Q: What does PET-OMat-S (machine-learned potential) give for RbNaAl2Si2 in P4mm?
A: The formation energy is -0.07 eV atom⁻¹.

Task: estimate the LDA result for Ti5Mo in P-3m1.
Answer: formation energy -0.01 eV atom⁻¹

Q: What does GGA-PBEsol give for V2Rh3Ir3 in P-6m2?
A: The formation energy is -0.47 eV atom⁻¹.

Task: estimate the GGA-PBEsol result for CdCu6Si in P-6m2.
Answer: formation energy -0.01 eV atom⁻¹

Task: estimate the r²SCAN result for Y3GaN in Pm-3m.
Answer: formation energy -1.15 eV atom⁻¹

Task: estimate the MACE-MPA-0 (machine-learned potential) result for Cd4Zn2S3Se3 in P3m1.
Answer: formation energy -0.65 eV atom⁻¹

Task: estimate the SevenNet-0 (machine-learned potential) result for LaPt3Zn2 in P6/mmm.
Answer: formation energy -0.85 eV atom⁻¹

Q: What does rev-vdW-DF2 give for Ni5Pb in Cmmm (remark: doubtful: it includes the strain energy of another functional's geometry)?
A: The formation energy is 0.12 eV atom⁻¹.

Task: estimate the GGA-PBEsol result for MgCd2ZnS3O in Pm.
Answer: formation energy -1.00 eV atom⁻¹

Task: estimate the PET-MAD-S 1.6 (machine-learned potential) result for Ta2Al3Si in Fmmm.
Answer: formation energy -0.01 eV atom⁻¹

Q: What does GGA-PBEsol give for Ga3Al5Sb8 in R3m?
A: The formation energy is -0.12 eV atom⁻¹.

Task: estimate the MACE-MPA-0 (machine-learned potential) result for SrMgSe4 in I222.
Answer: formation energy -0.99 eV atom⁻¹